Calculated properties

[r²SCAN+U shifted to the HSE06 gap] triclinic SrCaFe(PO4)2 [P-1]: zero-frequency electronic refractive index = 1.69, high-frequency dielectric constant = 2.87, n(589 nm) = 1.71, birefringence Δn at long wavelengths = 0.022, birefringence Δn at 589 nm = 0.024, V-number = 60
[r²SCAN shifted to the HSE06 gap] trigonal K3PaU2O9 [P-3m1]: zero-frequency electronic refractive index = 1.93, high-frequency dielectric constant = 3.72, n(589 nm) = 1.96, birefringence Δn at long wavelengths = 0.000, birefringence Δn at 589 nm = 0.000, V-number = 38